- Ag3 Ti1 (I4/mmm): r²SCAN mass per unit volume 9.059 g/cm^3, ⟨d_NN⟩ 2.867 Å, unit-cell parameter a 4.148 Å, lattice parameter c 7.917 Å, mean distance d_avg of the 12 nearest atoms from the Ag site 2.889 Å
- Ba2 Cd1 O6 Ru1 (Fm-3m): vdW-DF2 magnetization M 0.20 μB/atom
- Ti4O5 (I4/m), -2% biaxial strain in the (100) plane: r²SCAN DOS near E_F (about ±0.2 eV) 0.434 states/eV per atom, E(ε) − E(0) 2.997 meV per atom, half-trace of the in-plane stress tensor (compression negative) -4.580 GPa
- Fe1 Nb1 O6 Pb2 (Fm-3m), at the lattice parameters of Pb₂AlNbO₆: MS0 magnetization M 0.10 μB/atom
- F6 Ge1 Li1 Rb1 (P312), biaxially strained by +2% in the (11-20) plane: HSE06 absorption edge at α = 10 μm⁻¹ 9.447 eV, reflectivity R(λ = 589 nm) 2.019 %, n at 589 nm 1.331, extinction coefficient at 589 nm 0.000, n at 193 nm 1.384, extinction coefficient at 193 nm 0.000
- O6 Rb1 Sb1 V2 (I-42m): r²SCAN magnetization M 0.20 μB/atom
- Fe1 O6 Sc3 (Cmc2₁), ferromagnetic (001) sheets with alternating magnetization: WC calculated lowest direct band-gap energy E_dir 1.454 eV
- C9 F5 N1 (P-1): rVV10 (remark: without LO-TO splitting) highest phonon wavenumber at q = 0 (without LO–TO splitting) 2310 1/cm
- As2 Mo2 P1 (Cm): MACE-MPA-0 (machine-learned potential) E_form -0.31 eV per atom
- In1 Ni2 Pd1 Sb1 (P3m1), biaxially strained by +3% in the (0001) plane: PBEsol+DMFT largest persistent d-electron local moment in the paramagnet 0.110 μ_B, maximum instantaneous local moment of a d shell 0.993 μ_B, mass enhancement factor 1.336
- C3 Ge6 Si5 (Cm): r²SCAN DOS near E_F (about ±0.4 eV) 0.051 states/eV per atom
- Ge2 Ru1 V5 (P-4m2): MACE-MPA-0 (machine-learned potential) E_form -0.36 eV per atom